{"compound": "Mg₂SeTe", "space_group": "P4/mmm", "system": "(110) surface, 11.4 Å film", "method": "GGA-PBEsol", "ionisation energy [eV]": 5.2}